When a neutral tin monovacancy (VSn) (site 1 of 2) in ordered Sn$_{0.75}$Ge$_{0.25}$O$_2$ in C222 (periodic cell with 36 atoms) is calculated with DFT (r2SCAN), the total magnetization of the cell is 4 μ_B and the maximum local spin moment is 0.746 μ_B.
When a sulfur substitutional on fluorine (SF) in a sheet of AcFBrI (1/9 substitution) is calculated with r2SCAN+rVV10, the total magnetization of the cell is 1 μ_B and the maximum local spin moment is 0.553 μ_B.
We ran DFT (r2SCAN) on a tellurium substitutional on boron (TeB) in low-pressure Mg$_3$BN$_3$ (1/6 substitution) and found that its total magnetization of the cell is 1 μ_B and its maximum local spin moment is 0.186 μ_B.
When a neutral copper monovacancy (VCu) in CuCrO$_2$ in Cmcm (periodic cell with 32 atoms) is calculated with vdW-DF2 (remark: doubtful), the total magnetization of the cell is 0.001 μ_B and the maximum local spin moment is 2.630 μ_B.